Simulation summary

| Crystal | Symmetry | System | Functional | Remark | Result |
|---|---|---|---|---|---|
| Zn3O4 | Fd-3m | - | r²SCAN | - | electronic DOS in a window of about ±0.4 eV centered on the Fermi energy 0.810 states/eV per atom |
| NiO | Fm-3m | - | rVV10 | not the ground state; doubtful | electronic DOS in a window of about ±0.4 eV centered on the Fermi energy 0.478 states/eV per atom |
| orthorhombic Ba2LaCu3O7 | - | +1.5% (001) biaxial strain | PBEsol | doubtful | electronic DOS in a window of about ±0.4 eV centered on the Fermi energy 0.432 states/eV per atom |
| CoMgTi4O8 | F-43m | - | PBEsol | doubtful | electronic DOS in a window of about ±0.4 eV centered on the Fermi energy 0.632 states/eV per atom; maximum local spin moment 1.955 μ_B |
| SnMoS4 | Imma | - | r²SCAN | - | electronic DOS in a window of about ±0.4 eV centered on the Fermi energy 0.472 states/eV per atom |
| NbWS2Se2 | P3m1 | - | PBE+D3(BJ) | doubtful | electronic DOS in a window of about ±0.4 eV centered on the Fermi energy 0.381 states/eV per atom |
| Ti2TaMoSe8 | Pmm2 | +2.4% biaxial strain in the (010) plane | PBEsol | - | electronic DOS in a window of about ±0.4 eV centered on the Fermi energy 0.509 states/eV per atom |
| MoSeTe | P21/m | -0.8% (001) biaxial strain | PBE+D3(BJ) | - | electronic DOS in a window of about ±0.4 eV centered on the Fermi energy 0.337 states/eV per atom; E(ε) − E(0) 1.537 meV per atom; average in-plane stress (tensile positive) -1.166 GPa |
| ordered Ta0.25Nb0.75C | Pmm2 | +2.4% (100) biaxial strain | optB88-vdW | - | electronic DOS in a window of about ±0.4 eV centered on the Fermi energy 0.237 states/eV per atom |
| L10 FePd | P4/mmm | ↑↓↑↓ spin stacking of (110) planes | PBEsol | doubtful | electronic DOS in a window of about ±0.4 eV centered on the Fermi energy 1.642 states/eV per atom |
| GdSb | I4/mmm | - | PBE | - | electronic DOS in a window of about ±0.4 eV centered on the Fermi energy 0.330 states/eV per atom; maximum local spin moment 6.955 μ_B |
| HfMo3Te8 | Pm | - | optB88-vdW | - | electronic DOS in a window of about ±0.4 eV centered on the Fermi energy 0.523 states/eV per atom |
| TiMo3Se8 | Imm2 | - | LAK | - | electronic DOS in a window of about ±0.4 eV centered on the Fermi energy 0.308 states/eV per atom |
| Co2OS | P-4m2 | FM | PW91 | - | electronic DOS in a window of about ±0.4 eV centered on the Fermi energy 1.046 states/eV per atom; spin polarization near the Fermi level -60.85 %; maximum local spin moment 0.865 μ_B |
| GeYGa3Te7 | P3m1 | - | LDA | - | electronic DOS in a window of about ±0.4 eV centered on the Fermi energy 0.378 states/eV per atom |
| Si8C5Ge3 | Pm | under 10 GPa | r²SCAN | - | electronic DOS in a window of about ±0.4 eV centered on the Fermi energy 0.163 states/eV per atom |
| In2Al4N5P | P3m1 | +1% biaxial strain parallel to (0001), zero out-of-plane strain | PBEsol | - | electronic DOS in a window of about ±0.4 eV centered on the Fermi energy 0.043 states/eV per atom; E(ε) − E(0) 2.534 meV per atom; average in-plane stress (tensile positive) 3.124 GPa |
| VHf2IrO8 | Imm2 | at 10 GPa | PBEsol | - | electronic DOS in a window of about ±0.4 eV centered on the Fermi energy 0.209 states/eV per atom |
| CuGe2Zn3O6 | P4mm | keeping the CuGe2Sn3O6 lattice | PBE | doubtful | electronic DOS in a window of about ±0.4 eV centered on the Fermi energy 0.147 states/eV per atom; spin polarization near the Fermi level -2.57 % |
| Sr2PdAu3Ge4 | C222 | - | optB88-vdW | - | electronic DOS in a window of about ±0.4 eV centered on the Fermi energy 0.398 states/eV per atom |
| ZrW5N6 | P-31m | +1% [1-100] uniaxial strain, lateral dimensions fixed | r²SCAN | - | electronic DOS in a window of about ±0.4 eV centered on the Fermi energy 0.425 states/eV per atom |
| fcc Ru | - | - | r²SCAN | - | electronic DOS in a window of about ±0.4 eV centered on the Fermi energy 1.069 states/eV per atom |
| MnFe2Ni3 | C2/m | -1% (100) biaxial strain | BLYP | - | electronic DOS in a window of about ±0.4 eV centered on the Fermi energy 0.987 states/eV per atom; spin polarization near the Fermi level 4.42 %; maximum local spin moment 2.693 μ_B |
| Ag2V3S6Te | P-62m | uniaxial [1-100] strain of -1.2% | PBEsol | - | electronic DOS in a window of about ±0.4 eV centered on the Fermi energy 0.425 states/eV per atom; E(ε) − E(0) 1.199 meV per atom; uniaxial stress σ (positive in tension) -1.904 GPa |
| Sr2HfRuO6 | P4/mcc | +2.4% biaxial strain parallel to (001), zero out-of-plane strain | PBE | doubtful | electronic DOS in a window of about ±0.4 eV centered on the Fermi energy 0.285 states/eV per atom; spin polarization near the Fermi level -50.52 %; maximum local spin moment 1.399 μ_B; E(ε) − E(0) 15.72 meV per atom |
| ordered Nb0.5Ta1.5CrC3 | P3 | - | LDA | - | electronic DOS in a window of about ±0.4 eV centered on the Fermi energy 0.480 states/eV per atom |
| Mo3NbS5Se3 | P3m1 | - | GFN1-xTB (tight binding) | doubtful: it relaxed to a cell whose proportions differ from the given one's by over 8% | electronic DOS in a window of about ±0.4 eV centered on the Fermi energy 0.264 states/eV per atom; Voigt–Reuss–Hill shear modulus 20.58 GPa; E_VRH 54.45 GPa; elastic stiffness constant C11 131.8 GPa; elastic stiffness constant C12 36.41 GPa; elastic stiffness constant C13 12.05 GPa |
| Hf7CN6 | R-3m | - | WC | - | electronic DOS in a window of about ±0.4 eV centered on the Fermi energy 0.286 states/eV per atom |
| NbW2MoSi8 | Cmmm | +3% (100) biaxial strain | PBE | doubtful: the average over energy may be far from the value at the Fermi level itself, and can even change the other way | electronic DOS in a window of about ±0.4 eV centered on the Fermi energy 0.249 states/eV per atom |
| HfW2Ta3N6 | Pmm2 | - | rev-vdW-DF2 | - | electronic DOS in a window of about ±0.4 eV centered on the Fermi energy 0.392 states/eV per atom |
| Mg5Co9P7 | P-6 | - | PBE | doubtful: the cell isn't fully relaxed | electronic DOS in a window of about ±0.4 eV centered on the Fermi energy 0.680 states/eV per atom |
| ZrTi3Si8 | Amm2 | - | LDA | - | electronic DOS in a window of about ±0.4 eV centered on the Fermi energy 0.299 states/eV per atom |